With hybrid DFT (HSE06), we obtain for the (110) face of WSb2S in C2/m (12.5 Å film) a conduction band minimum below the vacuum level of 4.49 eV.
Calculations on the point defect V_{Y}[0] in Mg3Y3AgZn2 in P31m (27-atom cell, from the pure elements) with hybrid DFT (HSE06) (remark: doubtful: it includes the strain energy of another functional's geometry) yield an E_form of 2.73 eV.